r²SCAN+rVV10 gives layered hexagonal (held flat) GaN with Mg on 8.33% of the cation sites and Si on 8.33% of the cation sites (clamped to the wurtzite phase's (0001) plane at -2% biaxial strain, one quasi-random Ga40Mg4Si4N48 cell) (remark: not checked against measurements) an a-axis lattice parameter of 3.106 Å and a c lattice parameter of 5.249 Å.
GGA-PBEsol predicts that zinc blende AlN with Be on 18.8% of the cation sites and compensating vacancies on 6.25% of the N sites (stress-free, one quasi-random Al39Be9N45 cell) (remark: not checked against measurements) has an a-axis lattice parameter of 4.338 Å.